| Formula | Space group | Case | Functional | Remark | Result |
|---|---|---|---|---|---|
| Ru2Al3 | I4/mmm, No. 139 | freestanding 1.43-nm-thick (001)-oriented thin film, 10 atomic layers, both faces Al-terminated and cut 1.26 Å above the next Ru layer, 300 K, current along [110] | PBEsol on rescaled r²SCAN geometries | not checked against measurements | G_ball/W 9.00 G₀/nm; specific ballistic conductance Gb/A 0.489 ×10¹⁵ S/m²; (G_bal/A)/(G_bal/A)_bulk 0.945; conductivity normalised by its bulk value at the same constant τ 1.10 |
| Ag | Fm-3m, No. 225 | freestanding 1.19-nm-thick (111)-oriented thin film, 5 atomic layers, with 6.9 H atoms/nm² adsorbed in an ordered layer on the top face, 300 K, current along [10-1] | DFT-r2SCAN | not checked against measurements; the adsorbed layer is unstable against desorbing as molecules | G_ball/W 8.66 G₀/nm; specific ballistic conductance Gb/A 0.566 ×10¹⁵ S/m²; (G_bal/A)/(G_bal/A)_bulk 0.624; conductivity normalised by its bulk value at the same constant τ 0.441; ballistic conductance ratio G/G_clean (same crystallographic direction) 0.608 |
| PtAl2 | Fm-3m, No. 225 | freestanding 1.67-nm-thick (100)-oriented thin film, 11 atomic layers, both faces Al-terminated, 300 K, current along [001] | RPBE on rescaled r²SCAN geometries | not checked against measurements | ballistic conductance per width G/W at -0.2 eV relative to the Fermi level 17.1 G₀/nm; ballistic conductance per width G/W at -0.1 eV relative to the Fermi level 16.8 G₀/nm; ballistic conductance per width G/W at +0.1 eV relative to the Fermi level 17.2 G₀/nm; ballistic conductance per width G/W at +0.2 eV relative to the Fermi level 17.5 G₀/nm |
| Ni | Fm-3m | free-standing 0.49 nm thick (110) film, 4 atomic layers, 300 K, current along [1-10] | RPBE on rescaled PBEsol geometries | not checked against measurements | G_ball/W 8.91 G₀/nm; specific ballistic conductance Gb/A 1.37 ×10¹⁵ S/m²; (G_bal/A)/(G_bal/A)_bulk 0.788; conductivity normalised by its bulk value at the same constant τ 0.858; majority-spin ballistic conductance fraction G_maj/(G_maj + G_min) 38 % |
| Cu2Al3 | P-3m1 | free-standing 1.43 nm thick (11-20) film, 7 atomic layers, 300 K, current along [0001] | PBEsol on rescaled r²SCAN geometries | not checked against measurements | G_ball/W 9.03 G₀/nm; specific ballistic conductance Gb/A 0.488 ×10¹⁵ S/m²; (G_bal/A)/(G_bal/A)_bulk 0.852; conductivity normalised by its bulk value at the same constant τ 0.718 |
| Ta | Im-3m, No. 229 | freestanding 2.96-nm-thick (111)-oriented thin film, 31 atomic layers, 300 K, current along [1-21] | RPBE on rescaled r²SCAN geometries | not checked against measurements; functionals differ widely on its moments | G_ball/W 30.4 G₀/nm; specific ballistic conductance Gb/A 0.788 ×10¹⁵ S/m²; (G_bal/A)/(G_bal/A)_bulk 0.464; conductivity normalised by its bulk value at the same constant τ 0.240 |
| ZrSi2 | Cmcm, No. 63 | freestanding 1.91-nm-thick (110)-oriented thin film, 32 atomic layers, both faces Si-terminated and cut 0.37 Å above the next Si layer, 300 K, current along [001] | PBEsol + non-self-consistent spin-orbit coupling on rescaled r²SCAN geometries | not checked against measurements | G_ball/W 5.60 G₀/nm; specific ballistic conductance Gb/A 0.229 ×10¹⁵ S/m²; (G_bal/A)/(G_bal/A)_bulk 0.608; conductivity normalised by its bulk value at the same constant τ 0.323 |
| HfSi2 | Cmcm | free-standing 1.7 nm thick (010) film, 11 atomic layers, both faces Si-terminated and cut 2.10 Å above the next Hf layer, 300 K, current along [100] | DFT-r2SCAN | not checked against measurements | G_ball/W 12.1 G₀/nm; specific ballistic conductance Gb/A 0.552 ×10¹⁵ S/m²; (G_bal/A)/(G_bal/A)_bulk 1.51; conductivity normalised by its bulk value at the same constant τ 1.34 |
| TiSi2 | Fddd, No. 70 | freestanding 1.24-nm-thick (111)-oriented thin film, with a the shortest axis and c the longest, 20 atomic layers, both faces Si-terminated and cut 0.28 Å above the next Si layer, with 4.4 Cl atoms/nm² adsorbed in an ordered layer on the top face, 300 K, current along [10-1] | RPBE on rescaled r²SCAN geometries | not checked against measurements | G_ball/W 5.98 G₀/nm; specific ballistic conductance Gb/A 0.370 ×10¹⁵ S/m²; (G_bal/A)/(G_bal/A)_bulk 0.642; conductivity normalised by its bulk value at the same constant τ 0.313 |
| Al3Ir | P63/mmc, No. 194 | freestanding 0.77-nm-thick (0001)-oriented thin film, 6 atomic layers, both faces Al-terminated and cut 1.32 Å above the next Al/Ir layer, 300 K, current along [1-100] | RPBE on rescaled r²SCAN geometries | not checked against measurements | ballistic conductance per width G/W at -0.2 eV relative to the Fermi level 5.09 G₀/nm; ballistic conductance per width G/W at -0.1 eV relative to the Fermi level 5.80 G₀/nm; ballistic conductance per width G/W at +0.1 eV relative to the Fermi level 5.14 G₀/nm; ballistic conductance per width G/W at +0.2 eV relative to the Fermi level 4.72 G₀/nm |
| Pt2Si | I4/mmm | free-standing 0.33 nm thick (101) film, 3 atomic layers, both faces Pt-terminated and cut 0.82 Å above the next Si layer, 300 K, current along [010] | RPBE on rescaled r²SCAN geometries | not checked against measurements | G_ball/W 3.94 G₀/nm; specific ballistic conductance Gb/A 0.918 ×10¹⁵ S/m²; (G_bal/A)/(G_bal/A)_bulk 1.88; conductivity normalised by its bulk value at the same constant τ 1.45 |
| RhAl | Pm-3m | free-standing 0.43 nm thick (111) film, 5 atomic layers, both faces Al-terminated, 300 K, current along [10-1] | RPBE on rescaled r²SCAN geometries | not checked against measurements | ballistic conductance per width G/W at -0.2 eV relative to the Fermi level 5.96 G₀/nm; ballistic conductance per width G/W at -0.1 eV relative to the Fermi level 4.24 G₀/nm; ballistic conductance per width G/W at +0.1 eV relative to the Fermi level 3.72 G₀/nm; ballistic conductance per width G/W at +0.2 eV relative to the Fermi level 3.17 G₀/nm |
| Ta2N | P-3m1, No. 164 | freestanding 3.92-nm-thick (0001)-oriented thin film, 24 atomic layers, both faces Ta-terminated and cut 1.26 Å above the next N layer, 300 K, current along [11-20] | RPBE on rescaled r²SCAN geometries | not checked against measurements | ballistic conductance per width G/W at -0.2 eV relative to the Fermi level 29.8 G₀/nm; ballistic conductance per width G/W at -0.1 eV relative to the Fermi level 25.5 G₀/nm; ballistic conductance per width G/W at +0.1 eV relative to the Fermi level 29.2 G₀/nm; ballistic conductance per width G/W at +0.2 eV relative to the Fermi level 29.8 G₀/nm |
| CoSi | P213 | free-standing 1.75 nm thick (100) film, 32 atomic layers, both faces Co/Si-terminated and cut 0.87 Å above the next Co/Si layer, with 5.2 F atoms/nm² adsorbed in an ordered layer on the top face, 300 K, current along the more conductive in-plane <100> axis | PBEsol + non-self-consistent spin-orbit coupling on rescaled r²SCAN geometries | not checked against measurements; functionals differ widely on its moments | ballistic conductance per width G/W at -0.2 eV relative to the Fermi level 5.61 G₀/nm; ballistic conductance per width G/W at -0.1 eV relative to the Fermi level 4.32 G₀/nm; ballistic conductance per width G/W at +0.1 eV relative to the Fermi level 4.42 G₀/nm; ballistic conductance per width G/W at +0.2 eV relative to the Fermi level 4.39 G₀/nm |
| TiAl | P4/mmm | free-standing 2.95 nm thick (110) film, indices of the four-atom cell, 21 atomic layers, both faces Al-terminated, 300 K, current along [1-10] | DFT-r2SCAN | not checked against measurements; magnetic here, unlike the bulk, perhaps spuriously; functionals differ widely on its moments | G_ball/W 23.5 G₀/nm; specific ballistic conductance Gb/A 0.617 ×10¹⁵ S/m²; (G_bal/A)/(G_bal/A)_bulk 0.733; conductivity normalised by its bulk value at the same constant τ 0.659; majority-spin ballistic conductance fraction G_maj/(G_maj + G_min) 51 % |
| MoSi2 | I4/mmm, No. 139 | freestanding 1.19-nm-thick (101)-oriented thin film, 12 atomic layers, both faces Si-terminated and cut 0.99 Å above the next Mo layer, with 7.4 N atoms/nm² adsorbed in an ordered layer on the top face, 300 K, current along [010] | DFT-r2SCAN | not checked against measurements; partly reconstructed from the ideal cut | G_ball/W 5.09 G₀/nm; specific ballistic conductance Gb/A 0.333 ×10¹⁵ S/m²; (G_bal/A)/(G_bal/A)_bulk 3.07; conductivity normalised by its bulk value at the same constant τ 1.52; ballistic conductance ratio G/G_clean (same crystallographic direction) 0.682 |